According to DFT (r2SCAN), CaTiSnO₅ (C2/c) has a volume of 13.3 Å³ per atom.